First-principles data

clinohedrite (CaZnSiO4·H2O) was studied in r2SCAN meta-GGA, where its elastic constant (C11) equals 150 GPa, its elastic constant (C12) equals 61.6 GPa, its elastic constant (C13) equals 66.6 GPa, its elastic constant (C22) equals 132 GPa, its elastic constant (C23) equals 76.3 GPa and its elastic constant (C33) equals 191 GPa. Within r2SCAN meta-GGA, Nb5C2 [C2/c, No. 15] is found to have a mean Bader basin volume (Nb) of 16.1 Å³ and a mean Bader basin volume (C) of 11.5 Å³. NiBa5 [Cm, No. 8] was studied in r2SCAN meta-GGA, where its field gradient Vzz (Ni) equals -3.95 ×10²¹ V/m², its field gradient's asymmetry (Ni) equals 0.02, its quadrupole coupling size (Ni) equals 15.5 MHz and its highest NQR line (Ni) equals 7.73 MHz. Sr12Ga6Sn [Im-3] was studied in r2SCAN meta-GGA, where its electrons per atom (filled shells, Sn 5p) equals 4.3 and its band centre from the Fermi level (filled shells, Sn 5p) equals -1.15 eV. LaCdB5O10 [P21/c] was studied in r2SCAN meta-GGA, where its elastic constant (C11) equals 198 GPa, its elastic constant (C12) equals 106 GPa, its elastic constant (C13) equals 135 GPa, its elastic constant (C22) equals 250 GPa, its elastic constant (C23) equals 104 GPa and its elastic constant (C33) equals 233 GPa. Within r2SCAN+U shifted to the HSE06 gap, AlFeF6 [P-31c, No. 163] is found to have a refractive index at 589 nm (across c) of 1.51 and a refractive index at 589 nm (along c) of 1.53. Within r2SCAN meta-GGA, GaMg2LaSi [I4mm, No. 107] is found to have a plasma frequency of 3.63 eV, a rms Fermi velocity of 5.42 ×10⁵ m/s, a resistivity times mean free path of 22.2 ×10⁻¹⁶ Ω m², a lowest plasma frequency of 3.18 eV, a highest plasma frequency of 4.38 eV and a resistivity times mean free path along best axis of 15.3 ×10⁻¹⁶ Ω m². RuMgAc2O6 [Fm-3m, No. 225] was studied in r2SCAN meta-GGA, where its sizes of spin moments (with spin-orbit coupling, Ru) equals 1.11 μB and its net spin moment (with spin-orbit coupling) equals 1.99 μB per formula unit. Zn2Ag6La [P4/mmm, No. 123] was studied in r2SCAN meta-GGA, where its resistivity times mean free path along worst axis equals 18.2 ×10⁻¹⁶ Ω m². Zr3Si [Pnma, No. 62] was studied in r2SCAN meta-GGA, where its resistivity times mean free path along worst axis equals 35.3 ×10⁻¹⁶ Ω m². In2ZnPd8 [C2/m, No. 12] was studied in r2SCAN meta-GGA, where its nearest neighbours (Pd–Zn) equals 2.61 Å, its nearest neighbours (Pd–In) equals 2.68 Å and its nearest neighbours (Pd–Pd) equals 2.70 Å. ThSrN2 [P63/mmc, No. 194] was studied in r2SCAN shifted to the HSE06 gap, where its calculated onset above band gap equals 0.17 eV, its onset of direct absorption at 10 per μm equals 2.63 eV, its direct absorption at 589 nm equals 2.7 per μm and its efficiency of an ideal solar cell 0.5 μm thick by direct absorption equals 20.1 %.